Simulation summary

Task: estimate the DFT (r2SCAN) result for C on Ga's site with added H near the interface of Al2O3 on cation-terminated In0.5Ga0.5As(001) (2.9 Å below interface 1 on the In₀.₅Ga₀.₅As side, top Al₂O₃/cation-terminated In₀.₅Ga₀.₅As(001) interface) (remark: one site in one model; includes a wider rearrangement of the stack; the defect moves or rebonds away from this site; not checked against measurements).
Answer: H passivation (binding) energy vs. interstitial H at 7.3 Å depth in In₀.₅Ga₀.₅As, E_F − E_VBM = 0 in In₀.₅Ga₀.₅As, positive if bound 1.84 eV, energy to release H into an interstitial site 7.3 Å into In₀.₅Ga₀.₅As, Fermi level mid-gap in In₀.₅Ga₀.₅As 2.03 eV and E_b (positive = bound) vs. H_i at 7.3 Å depth in In₀.₅Ga₀.₅As, E_F = E_CBM of In₀.₅Ga₀.₅As 2.22 eV